r2SCAN run on Li1 Pd2 Tl1 (I4/mmm) finished: enthalpy of formation = -0.41 eV atom⁻¹
r2SCAN run on τ-boride Zr2Ni21B6 finished: ε′(633 nm) = -0.70, ε″(633 nm) = 20